Simulation summary

Crystal, Case, Method, Remark, Most stable defect charge state at the valence-band edge of 4H-SiC [e], Lowest-formation-energy charge state at the 4H-SiC conduction band minimum [e]
N on C's site with added H near the interface of nitrided SiO2 on the polar faces of 4H-SiC, "3.8 Å into the 4H-SiC from interface 1, the Si face, (0001), of 4H-SiC against nitrided SiO2", HISS, one site in one model; shallow levels aren't counted; its depth differs with its charge, 2, 0.00